Calculated properties

Task: estimate the result of a mean-field microkinetic model on r²SCAN+rVV10//rev-vdW-DF2 (worse than guessing on published processes) for a three-step thermal ALD process for TiSi₂ with a Ti(CH₃)Cl₃ dose, a SiH₄ dose and a H₂ dose, in that order, on Si/Ti-terminated C54-TiSi₂(131) (cell axes a < b < c) (doses: 10 Pa for 2 s then 100 Pa for 10 s then 100 Pa for 10 s, with 5 s purges) (remark: this model missed its lab check; growth from the precursor alone may be false; the model has no sink for the precursor's carbon, so any that stays limits growth; some by-products' volatility is assumed; saturation is unsure, as dense layers rebuild the surface; no growth of TiSi2; that may be false, as this functional puts deposition too far uphill; the outcome rests on a by-product's vapour pressure, which is very unsure).
Answer: net Si GPC at 200 °C 0.00 atoms/nm² and net Ti GPC at 200 °C 0.00 atoms/nm²

Task: estimate the r²SCAN+rVV10 result for SiH₂I₂ adsorbate on a bare hexagonal La₂O₃(0001) slab (coverage 0.83 per nm², reacted: split into SiH2I (on La and O) and I (on La), 1 I-Si bond opened) (remark: not checked against measurements; other products may be lower).
Answer: reactive adsorption energy from the gas (negative if exothermic) -2.78 eV

Q: What does RPBE give for a single adatom of Co on Cu(111) with one quarter of its top-layer sites taken by Ge (remark: the same calculation in r2SCAN+rVV10 missed its lab check on metal adatoms; the added element's arrangement is assumed)?
A: The adsorption energy referenced to the isolated gas-phase atom (negative if bound) is -2.241 eV.

Q: What does ωB97X-D3(BJ) give for the gas-phase ligand-exchange reaction SiHCl(CH₂CH₃)₂ + Zn(C₂H₅)₂ → SiH(CH₂CH₃)₃ + Zn(C₂H₅)Cl?
A: The molar reaction entropy ΔrS at T = 298 K and p = 1 bar is -18.4 J/(mol K) and the ZPE correction to ΔH_rxn is 2.9 kJ/mol.

Q: What does RPBE on r²SCAN geometries give for an added Zr atom in a-Ti₃₅Al₁₅N₅₀ (relaxed from the largest voids, mean over sites) (remark: the same calculation in r2SCAN missed its lab check; a learned potential made the glass; an estimate, as the glass settled further at some sites; the glass settled further at some sites; single hops understate the barrier to diffusion)?
A: The saddle-point solution energy of the lowest-barrier hop vs. bulk Zr is 0.92 eV.

Q: What does HISS give for Sb_{Cd} in zinc-blende cadmium telluride (net spin 1 μB at charge +2 and 0 μB at charge +1) (remark: such values missed their lab check)?
A: The vertical luminescence energy for conduction-band electron capture, initial defect charge +2 is 1.35 eV and the vertical photoionisation energy for hole release from charge state +2 is 0.50 eV.

Task: estimate the HSE06 result for a nearest-neighbor N_{O}–N_{O} pair in rutile germanium dioxide (charge +1, spin 1/2, about C1 symmetry, nucleus: N with 1 N at 1.44 Å and 3 Ge at 1.92 to 2.08 Å, part of the defect, 1.44 Å from the atom with the most spin) (remark: this charge is never the stable one).
Answer: isotropic hyperfine parameter A_iso of ¹⁴N -1.27 MHz, ¹⁴N anisotropic hyperfine constant b (A∥ = a + 2b) 6.60 MHz, CQ(¹⁴N) 4.50 MHz, η 0.60, spin-up minus spin-down electron count in the atom's Voronoi cell 0.105 electrons and s-projected spin magnetization within the atom's PAW sphere 0.001 electrons

Q: What does HSE06 give for a nearest-neighbor Y_{Al}–C_{O} pair in sapphire (alumina) (charge 0, spin 1, about C1 symmetry, nucleus: O with 4 Al at 1.85 to 1.97 Å, 2.65 Å from the atom with the most spin)?
A: The p-orbital spin population in the atom's PAW sphere is 0.033 electrons.

Q: What does HSE06 (relaxed in HSE06) give for interstitial O in amorphous InGaZnO4 (at a site where it rests at charge 0 as a peroxide ion, with O bonded to Ga at 2.04 Å, Zn at 2.16 Å, In at 2.27 Å, and O bonded to Ga at 2.06 Å, Ga at 2.15 Å, In at 2.42 Å) (remark: a learned potential made the glass; not checked against measurements, and a related check on crystals missed; one site in one model; includes a lasting rearrangement of the glass; a lower form of another sort isn't counted)?
A: The effective electron–electron correlation energy U is -0.93 eV.

Task: estimate the ωB97M-V//r²SCAN+rVV10 result for the reaction Hf(OCH3)* + F* + Si(CH3)3(OCH3)(g) → Hf(OCH3)2* + SiF(CH3)3(g) at a top Hf atom (originally bonded to 6 F) on HfF4(-111) (1.78 nm² cell) (remark: not checked against measurements; a state may be metastable).
Answer: reaction energy of the ligand's uptake -0.30 eV

Q: What does PBE0-D3(BJ) on r²SCAN+rVV10 geometries give for the reaction La-O + H2S → La-SH + H-O of one molecule with one La-O bond in vitreous La₂Si₂O₇ (at one 2.64 Å bond picked for a low transition state and for a low product, with the attacked La bonded to 9 O, and the leaving O to 3 La at angles of 95° and 138° to the bond) (remark: a learned potential made the glass; the attacked bond doesn't fully break)?
A: The calculated supercell bandgap at the Γ point in the transition state is 6.73 eV and the calculated Γ–Γ gap of the periodic cell in the product configuration is 5.94 eV.

Task: estimate the DD-PBE0 on r²SCAN geometries result for an added Ir atom in a-Ta₃N₅ (mean over cells' lowest sites) (remark: not checked against measurements; a learned potential made the glass).
Answer: (3+/+) thermodynamic transition level above the valence band edge 1.25 eV